(2×2)-O_fcc/Ir(111) at θ_O = 0.25, surface Ir atom (bonded to O and 9 Ir, and to I of the adsorbate; 1.2 Å below the adsorbate-free surface's top heavy atom; one of 2 alike) beside intact adsorbed TiI4, adsorption density 0.98 nm⁻²; RPBE ΔSCF on r2SCAN+rVV10 geometries (remark: its lab check passed, but had no case like this; at best metastable, as a reacted form is lower; a bond of the surface opens); BE(Ir 4f7/2) relative to the Fermi edge with single-line experimental calibration 60.71 eV; ΔE$_{B}$(Ir 4f7/2) relative to the substrate line -0.10 eV